adsorbed CH3CCHC(CH3)O → adsorbed CH3C(O)CHCCH2 + adsorbed H on η2-CuAl(001) with Al/Cu termination, lattice axes labelled so that b < c < a by optB88-vdW//rev-vdW-DF2 (remark: not checked against measurements) -> reaction energy relative to isolated adsorbed species, without coadsorbate interactions -0.01 eV
Cl adatom adsorbed above the outer S atomic plane of free-standing monolayer Janus 2H-WSSe by dielectric-dependent range-separated hybrid r2SCAN -> stable charge state at midgap Fermi level 0.00 e, highest accessible stable charge state q 1 e, lowest thermodynamically stable charge state -1 e
substrate-free HfO2 film 6 cation layers thick, cut parallel to the (-111) plane of the monoclinic P21/c crystal, 2×1 cell, bare, 2 Al on Hf sites and 1 O vacancy per 87 Å² cell, dopants in the outermost cation layer by r2SCAN+rVV10 (remark: not checked against measurements) -> layer-resolved mean bond-vector change on doping, cation layer 1 from the dopant side 0.43 Å, layer-resolved mean bond-vector change on doping, cation layer 2 from the dopant side 0.14 Å, layer-resolved mean bond-vector change on doping, cation layer 3 from the dopant side 0.06 Å, layer-resolved mean bond-vector change on doping, cation layer 4 from the dopant side 0.02 Å, layer-resolved mean bond-vector change on doping, cation layer 5 from the dopant side 0.01 Å, layer-resolved mean bond-vector change on doping, cation layer 6 from the dopant side 0.01 Å
H interstitial defect in a-In-Ga-Sn-Zn-O (In:Ga:Sn:Zn = 2:1:1:2 at.), per-site values, averaged by DD-PBE0 (remark: a learned potential made the glass; leaves out levels buried in the valence band, so may be too shallow) -> Kohn-Sham eigenvalue of the occupied H state minus E_CBM (q = -1) -2.66 eV
β-Si3N4(0001) with 6.0 NH2 and 6.0 NH per nm², reaction Al-N-H* + SiH2Cl2 → Al-N-SiH2Cl* + HCl (next cycle's ligand exchange; following N-H* + AlMe3 → N-AlMe2* + CH4 and then N-AlMe2* + NH3 → N-AlMe(NH2)* + CH4 and then N-AlMe(NH2)* + NH3 → N-Al(NH2)2* + CH4; the grafted Al is bonded to one N and two NH2 of the surface), 1.50 nm² cell by transition-state theory on HSE06-D3(BJ)//r2SCAN+rVV10 (remark: r2SCAN+rVV10 missed its lab check on barriers; the products lie above the transition state) -> log_10 k(100 °C) for barrier crossing by the adsorbed reactant (k in s⁻¹) 6.0, log_10 k(200 °C) for barrier crossing by the adsorbed reactant (k in s⁻¹) 7.3, log_10 k(300 °C) for barrier crossing by the adsorbed reactant (k in s⁻¹) 8.1, log_10 k(400 °C) for barrier crossing by the adsorbed reactant (k in s⁻¹) 8.6
wurtzite AlN with Mg on 8.33% of the cation sites and Hf on 8.33% of the cation sites, (0001) film at -2% biaxial strain, one quasi-random Al40Mg4Hf4N48 cell, uniform polarization reversal through the layered hexagonal structure by r2SCAN+rVV10 (remark: this method missed its lab check; real films switch at far lower fields) -> intrinsic coercive field for forward switching, from the steepest slope of the energy path 38.7 MV/cm, backward intrinsic coercive field (maximum-slope estimate from the switching path) 37.9 MV/cm
the reaction Al(CH3)2Cl* → Al(CH3)Cl* + CH3* on Al/Sc-terminated Al3Sc(111) precovered with 16.4 Al per nm², 1.16 nm² cell by rev-vdW-DF2 (remark: the saddle has no imaginary mode on a rigid slab; the surface itself rearranges) -> Al-C bond length in the transition state (breaking bond) 2.33 Å, net adsorbate charge at the transition state from Bader analysis -0.99 e, ZPE difference between transition state and initial state -0.01 eV
ML WSe2, one impact of a neutral 35 eV Ar atom, 0° incidence, aimed 0.1 Å from the midpoint of the widest opening between the uppermost atoms, line of flight 1.81 Å from a top-layer Se atom and 1.94 Å from a second top-layer Se atom, T_slab = 0 K by RPBE molecular dynamics (remark: not checked against measurements; one trajectory, not a mean) -> max. target-atom recoil energy 2.56 eV
Si/Ti-terminated (210) face of TiSi with one tin atom substituted at a top-layer silicon site, axes b < c < a by rev-vdW-DF2 (remark: run without spin, though it may be magnetic) -> z(Sn) − z(top atoms of clean surface) 0.45 Å, off-center displacement of Sn 0.45 Å, nearest Sn–Si separation 2.62 Å, nearest Sn–Ti separation 2.73 Å, net Bader charge of Sn -0.78 e, Δr_max (host atoms) 0.11 Å
C_O with added H near the a-HfO2/a-In3GaZn2O8 interface, depth in a-In3GaZn2O8 = 2.5 Å, relative to interface 1 by HSE (remark: one site in one model; the passivant doesn't stay bonded at the defect; its depth differs with its charge; this method missed its lab check) -> isotropic In-115 hyperfine coupling constant of the atom with the largest spin density, charge state +4 2028.4 MHz
an extra Rh atom in amorphous Na2Si2O5, charge +1, mean over cells by r²SCAN (remark: a learned potential made the glass) -> Bader charge of Rh in the initial state of the migration 0.46 e, net magnetic moment (spin) before the hop 0.0 μ_B, first-neighbor distance of Rh at the starting point of the migration path 2.04 Å, E_strain(IS) of the amorphous host, migration 2.56 eV
tetragonal SrTiO3 in I4/mcm, Pd on Ti's site, charge -1, spin 1/2, about C1 symmetry, nucleus: Ti with 6 O at 1.80 to 2.06 Å, 3.91 Å from the atom with the most spin by r2SCAN on HSE06 geometries (remark: some of the distortion may be the host's own) -> local spin population from Voronoi analysis 0.036 electrons
alpha-quartz SiO2(0001) bearing 9.7 geminal silanol groups per square nanometer, C atom (in a molecule with no bond to the surface; bonded to 2 O and C) of intact adsorbed acetic acid, at a coverage of 0.70/nm² by r2SCAN on r2SCAN+rVV10 geometries (remark: less sure, as electrons probably drifted into a level that the hole pulls down) -> Bader charge of C with the core hole (hole charge included) 0.48 e, screening electrons gained by the adsorbate with the core hole (Bader count, which overstates charge transfer) 0.13
zinc-blende GaP in F-43m, Ta on Ga's site, in its lowest form at each charge by r²SCAN (remark: not checked against measurements) -> (+1/0) CTL above the VBM 0.54 eV, pressure coefficient of ε(+1/0) − E_V -9 meV/GPa, ∂(E_CBM − ε(+1/0))/∂P -10 meV/GPa
elementary step Mo(PF3)5* → Mo(PF3)4* + PF3* over Mo/Si-terminated MoSi2(110) (tetragonal phase) by rev-vdW-DF2 (remark: this method missed its lab check; only an estimate, as no saddle converged) -> activation barrier relative to the adsorbed reactant 0.10 eV
reaction Pt(MeCp)(CH3)3(g) + 9 N2H4(g) → Pt(s) + 9 HCN(g) + 8 H2(g) + 9 NH3(g) by r2SCAN+rVV10//rev-vdW-DF2 (remark: this method missed its lab check, putting depositions too far uphill) -> ZPE-uncorrected reaction energy (electronic energies only) 3.03 eV, ΔG at 200 °C with each gas at 1 bar -10.30 eV, ΔG at 300 °C with each gas at 1 bar -12.53 eV, ΔG at 400 °C with each gas at 1 bar -14.79 eV
amorphous In-Ga-O with In:Ga = 2:1, O atom (of a hydroxyl; neighbours In at 2.24 Å (which has 5 O), In at 2.29 Å (6 O), In at 2.37 Å (6 O); H at 0.982 Å; 0.98 Å from the defect) at interstitial H (charge -1; as a hydroxyl; nearest metals In at 2.4 Å, In at 2.5 Å, In at 2.5 Å, In at 2.9 Å and Ga at 3.2 Å) by r²SCAN (remark: not checked against measurements; a learned potential made the glass; it may ionize in a larger cell; metals trap two of the electrons, and in HSE06 such forms are almost never as stable as charge +1; includes a lasting rearrangement of the glass; without the cell's charged background, about 0.2 eV higher per unit of positive charge; with the core hole its sign may differ) -> initial-state oxygen 1s core-electron binding energy minus its mean value in the film without defects 0.29 eV, O 1s binding energy shift without final-state effects, relative to the same atom in the absence of the defect 0.08 eV
a shorted capacitor of polar (Pca21) HfO2 (001) between Mo(110) electrodes, 8 cation planes thick, bcc Mo strained to fit the film, abrupt single-domain model, polarization counted from cubic fluorite, with 1/2 N added for each outermost cation at its top interface, polarized toward the top interface by r2SCAN+rVV10 (remark: not checked against measurements) -> change in electron barrier height at the top interface relative to the stoichiometric interface -0.53 eV
S on Si's site near the interface of SiO2 on Si0.75Ge0.25(001) strained to Si, 3.9 Å from interface 1 on the Si0.75Ge0.25 side by HSE (remark: one site in one model; one charge is only metastable; this method missed its lab check) -> energy of the +2/+1 transition level relative to the valence-band edge of Si0.75Ge0.25 -0.05 eV
HF-induced splitting of SiH2(GeH3)-GeH3 (SiGe model cluster) at its Si–Ge bond under aqueous conditions, associative path, 1 extra explicit water, 1 M etchant by r2SCAN-D4/SMD//B3LYP-D4 (remark: this method missed its lab check; ωB97M-V's barriers for Ge and SiGe are far above those from measured etch rates) -> ΔG‡ at 25 °C (maximum rise in G from the reactants or any prior minimum) 133.3 kJ/mol, log₁₀(k_TST/s⁻¹) per bond (25 °C, [etchant] = 1 M) -10.6
monoclinic HfO2 in P21/c, C on O's site next to Ta on Hf's site, in its lowest form at each charge by r²SCAN (remark: not checked against measurements) -> ΔV_rel (q = -1, E_F = E_V) 3.3 Å³, relaxation volume (charge state -1, electron reservoir at the CBM) 2.5 Å³, ∂E^f/∂ε_biax, (001) plane, tensile ε > 0, q = -1, E_F = VBM -20 meV/%, slope of defect formation energy vs. tensile strain, uniaxial stress along [100], charge -1, Fermi level at the valence band edge -56 meV/%
zinc blende AlN with Sr on 4.17% of the cation sites and Ge on 4.17% of the cation sites, stress-free, one quasi-random Al44Sr2Ge2N48 cell by r2SCAN+rVV10 -> effective CN of N 3.8, mean bond length around N 1.896 Å
short-circuited Pt(111)/Hf0.5Zr0.5O2(111)/Pt(111) capacitor with the film in the ferroelectric Pca2_1 phase, 6 cation planes thick, ordered alloy, fcc Pt strained to fit the film, abrupt single-domain model, polarization counted from cubic fluorite, with Ta in place of all the outermost cations and 1/2 O added for each outermost cation at its top interface, polarized toward the top interface by PBEsol on r2SCAN+rVV10 geometries (remark: the same calculation in HSE06 missed its lab check; an electrode reconstructed) -> Schottky barrier for electrons Φ_Bn (P away from the contact) 1.98 eV, electron barrier height for polarization directed toward the interface 1.77 eV, p-type SBH (polarization away from the interface) 2.03 eV, hole injection barrier at the electrode to which the polarization points 2.25 eV
reaction RuCl2(CO)3* → RuCl(CO)3* + Cl* on Ru/Si-terminated CsCl-type RuSi(110) precovered with 5.1 Cl per nm², lateral cell area: 0.97 nm² by r2SCAN+rVV10//rev-vdW-DF2 (remark: the same calculation in rev-vdW-DF2 missed its lab check on clean surfaces' barriers; the surface itself rearranges; the layer rearranges into a higher form than its reference, and a lower one may exist) -> transition-state energy referenced to the vapour-phase reactant -1.87 eV, difference in gas-referenced transition-state energy between the covered and clean surfaces (covered − clean) 1.23 eV